DFT results

A Sb substitutional on Ge in Ge$_2$InPd$_7$ in Fmmm (site fraction 1/6) was studied in PBEsol, where its density of states within about 0.4 eV of the Fermi level equals 0.328 states/eV per atom. Within PBE0, a neutral O vacancy (site 3 of 4) in Cu2As2O7 in C2/c (44-atom cell) (remark: not the ground state) is found to have a calculated widest gap near the Fermi level of 3.157 eV, a calculated gap between filled and empty levels of 3.157 eV, a net spin moment of the cell of 8 μB and a largest spin moment on one atom of 0.806 μB. The (100) face of IrLaSn$_3$ in I4mm (film thickness 9.5 Å) was studied in PBEsol, where its surface energy equals 0.85 J/m². CaIr$_4$Y in F$\bar{4}$3m was studied in AM05, where its density of states within about 0.4 eV of the Fermi level equals 0.804 states/eV per atom. MoNb$_4$W$_5$ in P4/mmm was studied in r²SCAN, where its lattice constant a equals 3.208 Å and its lattice constant c equals 16.11 Å. A neutral N vacancy (site 5 of 6) in GaAl5N6 in Amm2 (48-atom cell) was studied in SCAN+rVV10, where its net spin moment of the cell equals 0.999 μB and its largest spin moment on one atom equals 0.070 μB. Within PBEsol, the (10$\bar{1}$0) face of MgZn2-type ScTc$_2$ (film thickness 13.5 Å) is found to have a surface energy of 2.37 J/m². Bi$_3$Sb$_3$Se$_2$Te$_7$ in P1 was studied in r2SCAN+D3(BJ), where its lattice constant a equals 4.281 Å, its lattice constant b equals 10.61 Å and its lattice constant c equals 11.34 Å. The (11$\bar{2}$0) face of CaGa$_2$Pt$_2$Sc in P$\bar{3}$m1 (film thickness 8.7 Å) was studied in HSE12s, where its density of states within about 0.2 eV of the Fermi level equals 0.499 states/eV per atom. AgP$_2$ScSe$_6$ in P$\bar{3}$1c was studied in MACE-MPA-0+D3(BJ) (machine-learned potential), where its volume equals 23.3 Å³ per atom. Within PBEsol, AlMo$_2$W in P4$_2$/mmc is found to have a density of states within about 0.4 eV of the Fermi level of 0.420 states/eV per atom. Within PBEsol, SSi$_2$TeZr$_2$ in P4mm is found to have a volume of 19.0 Å³ per atom.